| compound | system | functional | remark | result |
|---|---|---|---|---|
| S solutes at the asymmetric Σ75 52.2° (3 -4 0)/(2 -11 10) interface in fcc Ir | lowest-energy configuration found, 3.61 solute atoms/nm² | r²SCAN | not checked against measurements; the solute changed the boundary's structure | mean segregation energy per solute atom from the most favorable site in bulk Ir, negative if bound -2.98 eV |
| amorphous In-Zn oxide (In:Zn = 1:1) | O atom (neighbours Zn at 1.93 Å (which has 5 O), In at 2.12 Å (6 O), In at 2.15 Å (6 O), In at 2.27 Å (6 O)), defect-free, quenched sample 3, 1 eV broadening, energy scale calibrated to ZnO's measured peak | r²SCAN with half a core hole | such values missed their lab check; a learned potential made the glass | O K-edge absorption onset at a cross section of 0.25 Mb 531.89 eV; center of mass of the O K-edge XAS spectrum between 528 and 548 eV 538.70 eV; 1st peak energy in O K-XANES (of 3 peaks) 533.7 eV; energy of the 2nd of 3 peaks in the O K-edge XANES 537.8 eV; O K-edge photoabsorption peak location (no. 3 of 3) 541.1 eV |
| silicon (100) surface, 2×1 dimer reconstruction, with one hydrogen atom on each dimer atom | reaction Si-H* + HfCpCl3 → Si-Cl* + HfH(C5H5)Cl2 (HfCpCl3 = trichloro(cyclopentadienyl)hafnium), 1.18 nm² supercell, gas pressure 10 Pa | transition-state theory on optB88-vdW//r²SCAN+rVV10 | r2SCAN+rVV10 missed its lab check on sticking probabilities | log10 of the net rate per site in s⁻¹ at 150 °C, ignoring competing reactions -9.0; log10 of the net rate per site in s⁻¹ at 250 °C, ignoring competing reactions -7.7; log10 of the net rate per site in s⁻¹ at 350 °C, ignoring competing reactions -6.7; log10 of the net rate per site in s⁻¹ at 450 °C, ignoring competing reactions -6.0 |
| dissociation of gaseous BCl2(NCO) into BCl2 and NCO | - | r²SCAN-D4//ωB97X-D3(BJ) | not checked against measurements | bond cleavage energy at 0 K 5.45 eV |
| gas-phase dissociation Si(NsBu2)⁻ → Si + NsBu2⁻ | - | ωB97M-V//ωB97X-D3(BJ) | not checked against measurements; a ground state's spin is unsure | fragmentation energy at 0 K 3.13 eV |
| the reaction W((CH3)3CN)2(N(CH3)2)2* → W(CH3C(CH2)(CH3)N)((CH3)3CN)(N(CH3)2)2* + H* on Si-terminated tetragonal WSi2(112) | - | RPBE//rev-vdW-DF2 | this method puts whole depositions too far uphill | ΔEr (each adsorbed species calculated separately) -0.14 eV |
| an extra B atom in amorphous MoN | in one cell, at the highest saddle of the easiest endless path, with nearby atoms N 1.43, N 1.45, Mo 2.09, Mo 2.31, Mo 2.40, Mo 2.45, Mo 2.61 Å away | r²SCAN | a learned potential made the glass | imaginary vibrational frequency of B in the fixed host (lowest of three modes) 267 cm⁻¹; rigid-host ν_vib(B) for the middle of the three modes 669 cm⁻¹; ν_max of the three B modes (host fixed) 1100 cm⁻¹ |
| single Cu adatom on Ru-substituted Mo(110) (Ru in 1/4 of the top layer) | - | r²SCAN+rVV10 | the added element's arrangement is assumed | adatom–Mo bond length (shortest) at the lowest-barrier diffusion transition state 2.46 Å; adatom z coordinate at the saddle point of the easiest hop, with the clean surface's topmost atom at z = 0 1.98 Å; Bader charge at the saddle point for the most favorable hop -0.21 e; Hirshfeld spin moment (absolute value) of the diffusing adatom at the top of the lowest hopping barrier 0.00 Bohr magnetons |
| an O vacancy near the interface of Al2O3 on GaN(0001) | 1.1 Å into the amorphous Al2O3 from interface 1, the Ga face, (0001), of GaN against Al2O3, at a site bonded to 2 Al + 1 Ga, Fermi level at the VBM of GaN, against O2 molecules | r²SCAN | one site in one model; includes a wider rearrangement of the stack; a lower structure may be missing; not checked against measurements | defect formation energy in charge state +2 2.36 eV |
| hydroxylated wurtzite ZnO(0001), with 5.6 bridging OH per nm² | F atom (bonded to Zn of the surface; accepting 2 H bonds from O) of reacted HF (split into F (on Zn) and H (on O)), coverage 0.92 per nm² | HSE06 ΔSCF on r²SCAN+rVV10 geometries | not checked against measurements; the slab has an unscreened polarization field; other products may be lower | F 1s core-level shift (CLS) from the line of F bound to H in gas-phase HF -7.58 eV |
| gas-phase reaction Sb(NEtMe)3 + H2O → Sb(NEtMe)2(OH) + HNEtMe | - | r²SCAN-D4//PBE0-D3(BJ) | not checked against measurements; the barrier from the reactants' complex may be much higher | enthalpy of activation at 298 K (one step, relative to separated reactants) 8.0 kJ/mol |
| clean monoclinic ZrO2(-111) surface | etch step SF6(g) → F (on 1 Zr) + F (on 2 Zr) + SF4 (on 1 Zr), where the SF4 is held only through its F, with no bond from its S to the surface (SF6 breaking its S-F bond), 1.33 nm² supercell | RPBE//r²SCAN+rVV10 | not checked against measurements; the path was followed in a higher electronic state | ΔE_rxn (separated reactants → product) 0.71 eV |
| amorphous In-Ga oxide (In:Ga = 3:1) | In atom (bonded to 5 O; to 6 O without the defect; 2.64 Å from the defect) at interstitial H (charge -1; as a hydroxyl; nearest metals In at 2.6 Å, In at 2.6 Å, In at 2.7 Å, Ga at 2.8 Å and Ga at 2.9 Å) | r²SCAN | not checked against measurements; a learned potential made the glass; it may ionize in a larger cell; metals trap two of the electrons, and in HSE06 such forms are almost never as stable as charge +1; without the cell's charged background, about 0.2 eV higher per unit of positive charge; with the core hole its sign may differ | ΔEB(In 1s, initial state) with respect to the pristine-film In average -0.21 eV; initial-state indium 1s core-electron binding energy minus that of the same atom without the defect -0.03 eV |
| gas-phase reaction WO2Br2 + NH3 → WO2Br(NH2) + HBr | - | CCSD(T)//PBE0-D3(BJ) | not checked against measurements; the barrier from the reactants' complex may be much higher | enthalpy of activation at 298 K (one step, relative to separated reactants) 69.8 kJ/mol |
| polar orthorhombic (Pca21) Hf0.5Zr0.5O2 with Be on 9.38% of the cation sites and compensating vacancies on 4.69% of the O sites | stress-free, one quasi-random Zr15Hf14Be3O61 cell | GGA-PBEsol | - | mean static relative permittivity at constant strain 22.6; static dielectric constant along the long a axis at fixed strain 21.1; low-frequency dielectric constant along [010], clamped cell 22.9; static dielectric constant parallel to the polarization axis c at constant strain 23.9 |
| elementary step H2* + Cl* → HCl* + H* on Mo3Si(110) with Si termination | - | RPBE//rev-vdW-DF2 | the top lies below the separated reactants or products | activation energy relative to the separately adsorbed reactants 0.91 eV |